Computed values

[r2SCAN meta-GGA] Na2CN2 (C2/m): hole mass (along b) = 2.8 m_e, hole mass (at 16° from the normal to the bc plane) = 3.5 m_e, hole mass (at 16° from c) = 4.7 m_e
[r²SCAN+U] AlCr3FeMgO8 (P1, no. 1): field gradient Vzz (Al) = -0.56 ×10²¹ V/m², field gradient's asymmetry (Al) = 0.42, quadrupole coupling size (Al) = 2.00 MHz, highest NQR line (Al) = 0.580 MHz